Computed values

- Ca24Mg7ZnO32 in Fmmm: r2SCAN0 net magnetic moment μ 0.00 Bohr magnetons per atom
- KMnPO4·H2O in Pmn21: r2SCAN+U net magnetic moment μ 0.00 Bohr magnetons per atom
- Ac2Ir3Sn5 in Ibam: r²SCAN net magnetic moment μ 0.00 Bohr magnetons per atom
- PbY5Te4 in I4/m: r²SCAN net magnetic moment μ 0.00 Bohr magnetons per atom
- olivine-type Li2ZnI4: r2SCAN+rVV10 net magnetic moment μ 0.00 Bohr magnetons per atom
- Ga2Te3 in Cc: r²SCAN net magnetic moment μ 0.00 Bohr magnetons per atom
- Ni3Sn in Pmmn: r²SCAN net magnetic moment μ 0.00 Bohr magnetons per atom
- kesterite AgCuZnSnSe4: r2SCAN+rVV10 net magnetic moment μ 0.00 Bohr magnetons per atom
- NbGaGe in Fdd2: r²SCAN net magnetic moment μ 0.00 Bohr magnetons per atom
- Zn2MnTa2O8 in C2/c: r²SCAN net magnetic moment μ 0.00 Bohr magnetons per atom
- La3Bi3O11 in Pn-3: HSE net magnetic moment μ 0.00 Bohr magnetons per atom
- ordered Au3Cd0.5Zn1.5 in P21/m: r²SCAN net magnetic moment μ 0.00 Bohr magnetons per atom